DFT results

When a Ba_La (q = 0) center in BaLaAgS3 (space group C2/m) (36-atom supercell, elemental reference states) is calculated with r²SCAN+D3(BJ), the E_form is 2.3 eV. We ran LDA on an O_i (q = 0) center in K2CdN12 (space group C2/m) (45-atom supercell, elemental reference states) (remark: doubtful: it includes the strain energy of another functional's geometry) and found that its E_form is 0.1 eV. When a Vac_La (q = 0) center (6-fold site) in La3Rh2C2N3 (space group I4/mmm) (50-atom supercell, elemental reference states) is calculated with SevenNet-l3i5 (machine-learned potential), the E_form is 1.7 eV. We ran MACE-MPA-0 (machine-learned potential) on a Vac_As (q = 0) center (site 3 of 3) in InAl6P4As3 (space group R3m) (42-atom supercell, elemental reference states) (remark: doubtful) and found that its E_form is 3.4 eV. We ran PBEsol on a neutral H interstitial in Ti2Ge (space group P4/nmm) (24-atom cell, Ti-rich) and found that its E_form is -0.8 eV. When a neutral Cu vacancy (site 3 of 4) in Au3Cu8 (space group C2/m) (33-atom cell, Au-rich) is calculated with HSE06 (remark: doubtful: it includes the strain energy of another functional's geometry), the E_form is 0.8 eV. When a neutral Ca-on-Al antisite in Ca2RhAl3 (space group R-3m) (24-atom cell, from the pure elements) is calculated with mBEEF (remark: doubtful: it includes the strain energy of another functional's geometry), the E_form is 2.2 eV. When a neutral V interstitial in Ti6VMoC4 (space group R3m) (24-atom cell, from the pure elements) is calculated with HSE06 (remark: doubtful: it includes the strain energy of another functional's geometry), the E_form is 3.8 eV. We ran LDA on an As_In (q = 0) center (site 2 of 4) in In7AsSb6 (space group I-4m2) (28-atom supercell, elemental reference states) (remark: doubtful: it includes the strain energy of another functional's geometry) and found that its E_form is 1.4 eV. We ran PBEsol on a Vac_S (q = 0) center (next to 1 Hf and 2 Re) in HfRe3S4Te4 (space group R3m) (24-atom supercell, elemental reference states) and found that its E_form is 3.6 eV. We ran PBEsol on a neutral Cd vacancy (site 4 of 4) in Cd4Hg2S3Se3 (space group Pmm2) (24-atom cell, from the pure elements) and found that its E_form is 3.7 eV. We ran PBEsol on an Ag_Nb (q = 0) center in a sheet of TaNbAgS4 (28-atom supercell, elemental reference states) and found that its E_form is 4.8 eV. When a neutral Au vacancy (7-fold site) in Au4In2Sb (space group P21/m) (28-atom cell, from the pure elements) is calculated with r2SCAN, the E_form is 0.7 eV. We ran r²SCAN+SOC on a Vac_Zn (q = 0) center (site 3 of 3) in La2AgZn4Ge3 (space group P-4m2) (30-atom supercell, elemental reference states) (remark: doubtful: it includes the strain energy of another functional's geometry) and found that its E_form is 0.6 eV. We ran LDA on a Vac_As (q = 0) center in In5GaP4As2 (space group P-4m2) (24-atom supercell, elemental reference states) and found that its E_form is 2.1 eV. When a Vac_Sr (q = 0) center in SrIrIn6 (space group Pmma) (32-atom supercell, elemental reference states) is calculated with r²SCAN+SOC (remark: doubtful: it includes the strain energy of another functional's geometry), the E_form is 2.2 eV.